Computed values

Formula, Symmetry, System, Theory, Remark, Vacuum work function [eV], measured
Fe3RuTi4, "P4/mmm, No. 123", "(110)-oriented surface, 10.4 Å film", DFT-PBEsol, -, 4.6, -
HfMoN2, "Pnma, No. 62", "(010)-oriented surface, 4.5 Å film", DFT-r2SCAN, -, 3.9, -
HfNb2Te6, "C2/m, No. 12", "sheet, 2 layers", r2SCAN+D3(BJ), -, 4.9, -
Ge2WZr2, "P4/mbm, No. 127", "(100)-oriented surface, 6.8 Å film", DFT-PBEsol, -, 4.0, -
CoFe2Ni2, "R-3m, No. 166", "(0001)-oriented surface, 10.1 Å film", DFT-r2SCAN, -, 4.7, -
HfInPd2, -, "(110) film, about 10 Å thick, with Mg for the outermost In", DFT-r2SCAN, -, 4.1, -
AlCo2NiPt2, "P4mm, No. 99", "(110)-oriented surface, 3.8 Å film", HSE03, -, 4.8, -
LaAu2GaSi, P4/nmm, "(100) surface, 8.7 Å film", DFT-r2SCAN, -, 4.2, -
Al2LaRh, -, "(001) film, about 11 Å thick (on the ordered crystal's own axes), with In for the outermost Al", DFT-HSE06, -, 3.9, -
AlAu4, "I4/m, No. 87", "(110)-oriented surface, 10.2 Å film", DFT-HSE06, -, 5.1, -
nickel selenide, -, "(0001) film, about 8 Å thick, with Te for the outermost Se", DFT (LDA), -, 4.3, -
Al2AuBaGe, "I4mm, No. 107", "(100)-oriented surface, 11.1 Å film", r2SCAN+SOC, -, 3.4, -
NiPd5, "R32, No. 155", "(10-10)-oriented surface, 6.7 Å film", vdW-DF2, -, 4.9, -
ZrTiSi, I4/mmm, "(001) surface, 14.7 Å film", DFT-PBEsol, -, 3.3, -
Rh7Ni2, P-31m, "(0001) surface, 12.8 Å film", DFT-HSE06, -, 4.9, -
Cu2O5Y2, "C2/m, No. 12", "(100)-oriented surface, 5.7 Å film", DFT-HSE06, doubtful, 5.0, -
Ca3PdCu, P21/m, "(010) surface, 8.3 Å film", optB88-vdW, -, 2.2, -
Pd3Ag, Pm-3m, "(111) surface, 6.8 Å film", DFT-r2SCAN, -, 5.1, -
Cu2P2Sn, "P-3m1, No. 164", "(10-11)-oriented surface, 11.8 Å film", r2SCAN+D3(BJ), -, 4.5, -
Y2PtAg, P4/mmm, "(110) surface, 9.9 Å film", SCAN+rVV10, -, 3.3, -
Sc4TiO4Se4, C2/m, "(100) surface, 13.1 Å film", AM05, -, 3.8, -
dinickel silicide, "P4/nmm, No. 129", "(100)-oriented surface, 8.5 Å film", MS1, -, 4.8, Ni2Si (Pnma): work function 4.79 eV (polycrystal)
CrEuO3, -, "(001) film, about 8 Å thick, with Se for the outermost O", DFT-PBEsol, -, 5.5, -
WC-type tantalum nitride, -, "(11-20)-oriented surface, 5.9 Å film", DFT-PBEsol, -, 4.5, "TaN (phase not stated): work function 4.3 eV (film, approximate, gate metal)"
Sr3Cu2In4, C2/m, "(110) surface, 17.2 Å film", DFT-HSE06, "doubtful: the cells may differ in a second way, such as a distortion that only some of them made, so their differences needn't come from the stated change", 3.2, -
SSc2Se, "R3m, No. 160", "(11-20)-oriented surface, 5.5 Å film", DFT-HSE06, -, 3.2, -
AuCa6Pt5, "Immm, No. 71", "(001)-oriented surface, 22.0 Å film", r2SCAN+SOC, -, 2.9, -
Al2MoTi, "Imm2, No. 44", "(010)-oriented surface, 12.6 Å film", DFT-HSE06, -, 4.3, -
Ge2Ni7Si, "I4/mmm, No. 139", "(100)-oriented surface, 7.2 Å film", DFT-r2SCAN, -, 4.6, -
TiNi5Cu2, I4/mmm, "(100) surface, 9.0 Å film", DFT-HSE06, -, 4.5, -
BiCsRbTl, -, "(010) film, about 9 Å thick (on the ordered crystal's own axes), with K for the outermost Rb", DFT-HSE06, -, 2.1, -
IrNi4Sc5, "P4/mmm, No. 123", "(101)-oriented surface, 9.2 Å film", HSEsol+SOC, -, 3.7, -